Simulation summary

Crystal & Space group & Case & Method & Remark & Work function [eV] \\
\hline
(1 1 0)-oriented MnAgAl2 surface & P4/mmm, No. 123 & film thickness 3.9 Å & PBEsol & - & 4.5 \\
(1 0 1)-oriented Ti3MoCo2 surface & P4/mmm, No. 123 & film thickness 5.7 Å & PBEsol & - & 4.1 \\
(11-20)-oriented PtCu4Ga surface & P-3m1, No. 164 & film thickness 8.3 Å & r2SCAN & - & 4.9 \\
LaRhSi2 & P21/m & (010) surface, 8.2 Å film & HSEsol+SOC & - & 3.7 \\
(1 1 0)-oriented Ni8Cu surface & I4/mmm, No. 139 & film thickness 15.6 Å & PBEsol & - & 5.1 \\
(1 1 0)-oriented AgZn4 surface & C2/m, No. 12 & film thickness 10.5 Å & HLE17 & - & 4.6 \\
Rh4Co5 & I4/mmm & (110) surface, 10.8 Å film & r2SCAN & doubtful & 4.7 \\
(11-20)-oriented La2AuZnSi2 surface & P-6m2, No. 187 & film thickness 4.3 Å & HSEsol & - & 3.3 \\
(1 1 0)-oriented Zr3RuO surface & Cmcm, No. 63 & film thickness 12.6 Å & vdW-DF & - & 2.6 \\
(11-20)-oriented HfZr2TiN4 surface & P3m1, No. 156 & film thickness 7.7 Å & HSE06 & - & 3.8 \\
(1 0 0)-oriented Sc2ZrIn surface & I4/mmm, No. 139 & film thickness 6.6 Å & PBEsol & - & 3.5 \\
BaCaZn & - & (100)-oriented film, around 14 Å in thickness, indices relative to the ordered structure's axes, outermost Ca exchanged for Mg & r2SCAN & - & 2.7 \\
(0 0 1)-oriented AgAl surface & Fd-3m, No. 227 & film thickness 4.0 Å & r2SCAN & doubtful: the k-mesh, or the interpolation on it, may be too coarse & 4.2 \\
(0 1 0)-oriented Li2PtO3 surface & C2/m, No. 12 & film thickness 4.5 Å & HSE06 & doubtful: the run may have ended in a false, metastable or unconverged electronic or spin state & 5.0 \\
(0 0 1)-oriented MnAu2Sn6 surface & Immm, No. 71 & film thickness 7.1 Å & PBEsol & - & 4.6 \\
(1 1 0)-oriented ordered Ag2Te0.5Se2.5 surface & I4/m, No. 87 & film thickness 6.2 Å & r2SCAN & - & 5.3 \\
Y2NiGe & - & (010) film, about 8 Å thick (on the ordered crystal's own axes), with Pt for the outermost Ni & PBEsol & - & 3.5 \\
(0 0 1)-oriented ThCrS3 surface & Pnma, No. 62 & film thickness 11.7 Å & r2SCAN & not the ground state; doubtful & 4.1 \\
H2P2ZrO6 & - & substitutional F impurity at the O site (F_O) in a sheet, 1 out of 18 & LDA & doubtful & 2.2 \\
(1 1 0)-oriented NbWMo2 surface & F-43m, No. 216 & film thickness 6.7 Å & r2SCAN & - & 4.7 \\
CaRu2GeAs & I4mm & (100) surface, 4.2 Å film & PBEsol & - & 4.3 \\
(10-10)-oriented Sc3Ru3BP2 surface & P-62m, No. 189 & film thickness 11.3 Å & HSE12s & - & 3.5 \\
(1 0 0)-oriented Fe3Al surface & I4/mmm, No. 139 & film thickness 6.0 Å & HISS & doubtful: the run may have ended in a false, metastable or unconverged electronic or spin state & 4.6 \\
(11-20)-oriented CaYCu2Ge2 surface & P-3m1, No. 164 & film thickness 6.3 Å & HSE06 & - & 4.1 \\
(1 0 0)-oriented Ni3Cu2Ga surface & Cmmm, No. 65 & film thickness 3.7 Å & HSEsol+SOC & - & 4.9 \\
Zr2PtSi2 & P4/mbm & (100) surface, 9.5 Å film & v2-sregTM & - & 3.6 \\
Rb4Hg2O & C2/m & (110) surface, 4.1 Å film & HISS & - & 2.2 \\
(1 0 0)-oriented Sc2Pt2Ga surface & Immm, No. 71 & film thickness 6.3 Å & PBEsol & - & 4.2 \\
TiPdAl & P63/mmc & (10-10) surface, 11.5 Å film & r²SCAN+SOC & - & 4.9 \\
(11-20)-oriented BaMg2Zn2Ge2 surface & R-3m, No. 166 & film thickness 8.9 Å & HISS & doubtful: this k-mesh is coarse for a metal & 3.4 \\
(1 0 1)-oriented Ta5Fe surface & P4/mmm, No. 123 & film thickness 12.1 Å & AM05 & - & 3.2 \\
YCo2BGe & I4mm & (100) surface, 5.6 Å film & HSE12 & doubtful & 4.1 \\